First-principles data

| crystal | symmetry | system | functional | remark | result | expt. |
|---|---|---|---|---|---|---|
| Ir7Ga | Fm-3m | - | r²SCAN | - | E_form -0.08 eV/atom | - |
| F6SnSr | #149 | shear strain of +5.4% between the [11-20] and [1-100] directions | r2SCAN+D3(BJ)-ATM | - | lowest zone-center optical phonon frequency (negative if imaginary) 44.41 1/cm; average ε∞ 1.992; directionally averaged long-wavelength refractive index 1.411 | - |
| AuCuDy2 | #225 | - | HSE | - | density of states within about 0.2 eV of the Fermi energy 2.936 states/eV per atom; degree of spin polarisation around EF -86.42 %; Hill-averaged shear modulus GH 43.00 GPa; VRH Young's modulus 109.1 GPa; elastic modulus C11 137.0 GPa; elastic modulus C12 49.53 GPa | - |
| F6GeHg | #148 | - | PBE0 | - | mean atomic volume 14.6 Å3/atom | - |
| Ag2BaCaSn2 | #44 | -1.5% (100) biaxial strain | GGA-PBEsol | - | mean atomic volume 25.9 Å3/atom | - |
| Be2AgGaSe4 | I-42m | - | GGA-PBEsol | - | computed minimum direct energy gap 1.594 eV | - |
| GeSc2 | #164 | - | DFT-LDA | - | density of states within about 0.2 eV of the Fermi energy 1.411 states/eV per atom; avg. Fermi velocity vF 1.930 10⁵ m/s; elastic modulus C11 53.47 GPa; elastic modulus C12 26.67 GPa; elastic modulus C13 41.06 GPa; elastic modulus C33 53.54 GPa | - |
| 4H-gallium selenide | - | uniaxial strain ∥ [11-20]: +1% | CHGNet 0.3.0+D3(BJ) (machine-learned potential) | without LO-TO splitting | maximum zone-center phonon frequency (no LO-TO splitting) 218 1/cm | unstrained GaSe (ε, P-6m2): highest zone-centre phonon = 308 cm⁻¹ (298 K, A1' mode, Raman) |